First-principles data

1. amorphous indium zinc oxide with an atomic In:Zn ratio of 2:1, O atom (bonded to 2 In and 1 Zn at 1.92 to 2.06 Å), defect-free, quenched sample 4: LAK on r2SCAN geometries (remark: such values missed their lab check; a learned potential made the glass) NQCC C_Q for ¹⁷O 4.21 MHz
2. amorphous gallium zinc oxide with an atomic Ga:Zn ratio of 5:1, O atom (bonded to 2 Ga and 1 Zn; 3.26 Å from the defect) at interstitial H (charge +1; as a hydroxyl; nearest metals Ga at 2.4 Å, Ga at 2.4 Å, Ga at 2.8 Å, Ga at 3.0 Å and Ga at 3.1 Å): DFT-r2SCAN (remark: such values missed their lab check; a learned potential made the glass) NQCC C_Q for ¹⁷O 4.42 MHz, electric field gradient asymmetry parameter 0.80
3. amorphous indium gallium oxide with an atomic In:Ga ratio of 3:1, O atom (bonded to 3 In and 1 Ga at 2.02 to 2.60 Å), defect-free, quenched sample 7: r2SCAN with semicore states (remark: such values missed their lab check; a learned potential made the glass) NQCC C_Q for ¹⁷O 3.46 MHz
4. amorphous In-Ga-Zn oxide (In:Ga:Zn = 1:4:1), O atom (bonded to 4 Ga; 3.91 Å from the defect) at an O vacancy holding two H (charge +2; as one H on metal and a hydroxyl; the missing O was bonded to 2 Ga and 1 Zn; nearest metals Ga at 1.9 Å, Ga at 2.2 Å, Zn at 2.6 Å, Ga at 3.0 Å and Ga at 3.6 Å): HSE06 on r2SCAN geometries (remark: such values missed their lab check; a learned potential made the glass) NQCC C_Q for ¹⁷O 1.69 MHz